First-principles data

HfZrCr₄ (space group F4̄3m), Mo at the Cr position, 1/16 substitution | vdW-DF (remark: doubtful: it includes the strain energy of another functional's geometry) | ΔE_sub -0.07 eV
3R beta-CuCNS, Mo at the Cu position, 1/8 substitution | HSE06 hybrid DFT (remark: doubtful: it includes the strain energy of another functional's geometry) | ΔE_sub 3.70 eV
Mg₇Y₃Ru (space group P6₃/mmc), La at the Y position, 1/12 substitution | PET-OMat-S (machine-learned potential) | ΔE_sub -0.05 eV
rock salt SnSe, N at the Se position, 1/16 substitution | PET-OMat-S (machine-learned potential) | ΔE_sub 2.17 eV
Sc₃C₂Sb (space group P6₃/mmc), W at the Sc position (3-fold site), 1/18 substitution | PET-MAD-S 1.6 (machine-learned potential) | ΔE_sub 0.21 eV
Hf₄SnC₂Se (space group P6̄m2), Br at the Se position, 1/4 substitution | HSE06 hybrid DFT (remark: doubtful) | ΔE_sub 1.64 eV
MgZrRh (space group Pnma), Pd at the Rh position, 1/8 substitution | BEEF-vdW (remark: doubtful: it includes the strain energy of another functional's geometry) | ΔE_sub 0.23 eV
Ta3Sn (space group Pm-3n), Al substituting for Sn, 1 in 16 | DFT (PBEsol) | ΔE_sub -0.12 eV
Ti₆CSb₂ (space group P6̄2m), Cl at the C position, 1/6 substitution | r2SCAN meta-GGA | ΔE_sub 0.93 eV
V₂NbMoS₈ (space group Imm2), Cd at the vanadium position, 1/4 substitution | r²SCAN+D3(BJ) (remark: doubtful: it includes the strain energy of another functional's geometry) | ΔE_sub 4.53 eV
PdSO₄ (space group C2/c), H at the O position (site 2 of 2), 1/32 substitution | r2SCAN meta-GGA (remark: doubtful: it includes the strain energy of another functional's geometry) | ΔE_sub 2.97 eV
Ba₂BiI (space group R3̄m), La at the Ba position, 1/14 substitution | HSE06 hybrid DFT (remark: doubtful: it includes the strain energy of another functional's geometry) | ΔE_sub 0.65 eV